First-principles data

Task: estimate the HSE06 fit to orders result for NiCo2(AsO4)2 (C2/m) (transition: Néel).
Answer: HSE06 Weiss constant from a fit to ordered spin states -4 K